First-principles data

Compound  Space group  Case  Method  Remark  Result
hydroxylated monoclinic ZrO2(-111), with 4.5 bridging OH per nm²  -  C atom (bonded to 3 H and O) of intact adsorbed MeOH, coverage 0.75 per nm²  r2SCAN ΔSCF on r2SCAN+rVV10 geometries  not checked against measurements; a bond of the surface opens  C 1s BE shift referenced to C with 3 H and one O as bonded neighbours in methanol vapour -1.24 eV; initial-state part of the C 1s shift (relative to C bonded to 3 H and O in gaseous MeOH) 0.38 eV; final-state (screening) part of the C 1s shift (relative to C bonded to 3 H and O in gaseous MeOH) -1.62 eV
Si-terminated MoSi2(10-11) slab (hexagonal bulk structure) with MoOCl3 adsorbed  -  -  rev-vdW-DF2  this method missed its lab check; some starts fell apart, so it may be short-lived  adsorption energy E_ads (negative = bound) -3.15 eV; reaction energy to form it from solid molybdenum and gaseous HCl, H2O and H2 -3.57 eV
RuSi (ruthenium monosilicide)  Pm-3m  hydrogen in an interstitial position  RPBE + defect scattering theory  not checked against measurements; may not be converged with the cell's size  dilute-limit defect resistivity per at.% 1.31 μΩ cm per at.%
Si–N bond cleavage in Si(OH)3-N(CH3)2 (a cluster model of SiCN) by HF2⁻ in aqueous solution  -  3 further explicit waters, etchant at 1 mol/L, associative path  LC-ωPBE-D3(BJ)/SMD//B3LYP-D4  this method missed its lab check; the change with temperature is unreliable; ωB97M-V's Si-N barriers are far below those from measured etch rates  lg(k/s⁻¹) per bond from Eyring theory at 80 °C and c(etchant) = 1 mol/L 8.0
amorphous In-Zn oxide (In:Zn = 1:3)  -  O atom (bonded to 1 In and 3 Zn; 2.70 Å from the defect) at an O vacancy holding one H (charge +1; as H on metal; the missing O was bonded to 3 In and 1 Zn; nearest metals Zn at 2.0 Å, In at 2.1 Å, In at 2.2 Å, In at 2.7 Å and Zn at 2.8 Å)  DFT-r2SCAN  such values missed their lab check; a learned potential made the glass; the sign means little, as η is near 1  C_Q (e²qQ/h) of ¹⁷O 2.60 MHz; ηQ 0.96
non-crystalline InGaZnO4  -  O atom (bonded to 2 In, 1 Ga and 1 Zn; 3.62 Å from the defect) at interstitial H (charge -1; as a hydroxyl; nearest metals Zn at 2.2 Å, Zn at 2.4 Å, In at 2.8 Å, Ga at 2.9 Å and Zn at 3.1 Å)  LAK on r2SCAN geometries  such values missed their lab check; a learned potential made the glass; metals trap two of the electrons, and in HSE06 such forms are almost never as stable as charge +1; includes a lasting rearrangement of the glass  C_Q (e²qQ/h) of ¹⁷O -2.65 MHz
gas-phase negative ion formation via e⁻ + CF2Cl2 → CF2Cl⁻ + Cl  -  -  ωB97M-V//ωB97X-D3(BJ)  not checked against measurements  thermochemical threshold at 0 K 1.43 eV
interstitial O atom in the subsurface layers of the Al/Ni-terminated NiAl(110) slab  -  the most weakly bound atom of an adsorbed layer of 5.7 O atoms/nm² (4 per cell), with the others left on the surface, most stable site up to 2.15 Å deep  rev-vdW-DF2  -  O height above the topmost atoms of the clean surface -1.19 angstrom; nearest-neighbor O–Al distance 1.80 angstrom; nearest-neighbor O–Ni distance 2.01 angstrom; distance d_O–O to the nearest neighbouring O of the overlayer 2.71 angstrom; Bader effective charge of O -1.44 e
wurtzite aluminum nitride  -  substitutional germanium on the nitrogen site, charge +2, spin 3/2, about C3v symmetry, nucleus: Ge with 4 Al at 2.40 to 2.44 Å, part of the defect and with the most spin  DD-PBE0 on HSE06 geometries  -  CQ(⁷³Ge) 9.58 MHz; atomic spin population (Voronoi partitioning) 1.410 electrons
clean wurtzite ZnO(10-10) surface  -  etch step CF4(g) → CF3 (on 1 O) + F (on 2 Zn) (CF4 breaking its C-F bond), 1.34 nm² cell  r2SCAN+rVV10  -  fluorine–carbon separation in the transition state for the bond that breaks 1.81 angstrom; lower bound on the imaginary frequency of the transition state 319 cm^-1
PdSi (palladium monosilicide)  Pnma  off-center Cl_Pd  DFT-r2SCAN  -  relaxation volume in a 192-site supercell 12.8 Å³; separation between the defect atom and its nearest Si neighbour 2.30 angstrom; Δr(Cl), displacement of the defect atom from the site centre 0.89 angstrom; Bader net charge of the chlorine atom forming the defect -0.92 e
Ta(NMe2)5 adsorbed on bare RuAl(110)  -  coverage 1.00 per nm², intact  r2SCAN+rVV10  at best metastable, as a reacted form is lower in r2SCAN+rVV10  surface preparation energy (distortion to the adsorption geometry) 0.77 eV; energy cost of distorting the adsorbate from its free geometry to its adsorbed geometry 3.11 eV; interaction energy of the deformed adsorbate and surface -5.61 eV; non-local van der Waals contribution to the adsorption energy -1.47 eV
gas-phase reaction Ti(N(CH3)2)3Cp → Ti(N(CH3)2)3 + Cp  -  -  r2SCAN+rVV10//PBE0-D3(BJ)  not checked against measurements  heat of reaction, ΔH, at 298 K 340.0 kJ mol⁻¹
bcc Mo(001) / Si-terminated C11b MoSi2(001) junction  -  listed from the bottom up, strained by up to 0.8%, close-packed rows parallel  LAK + Landauer transport  the same calculation in r2SCAN missed its lab check on sharp joins of pure metals; an idealized interface; may not be converged; sensitive to the cell, as the crystal has few channels  specific resistance 12.5 fΩ m²; R̄ (incident from bottom Mo) 95.2 %; mean backscattering probability for electrons from the upper MoSi2 47.4 %; area-normalized Landauer conductance 0.05696 ×10¹⁵ S/m²
β-Si3N4(0001) with 6.0 NH2 and 6.0 NH per nm²  -  band of the C-C stretch of CH bonded to two C and Hf (mixed with the skeletal bend at Hf bonded to five C and three N; the lower in wavenumber of 2 such; one mode per cell) at the reacting site after the step N-H* + HfCp(NMe2)3 → N-Hf(C5H5)(NMe2)2* + HNMe2, 1.5 nm² cell  r2SCAN+rVV10  the product may have lower forms  avg. bond length (stretching bonds) 1.415 angstrom; Cartesian IFC between the bonded atoms in the bond direction 29.2 eV/Å²; relative contribution of the named vibration to the band 63 %
monoclinic HfO2  P21/c  Rh on Hf's site  DFT-r2SCAN  the spin is unsure  number of unpaired spins in charge state +2 3; number of unpaired spins in charge state +1 2; number of unpaired spins in charge state 0 1; number of unpaired spins in charge state -1 0.0; number of unpaired spins in charge state -3 0.0; Rh local moment for q = +2 (PAW sphere) 1.36 Bohr magnetons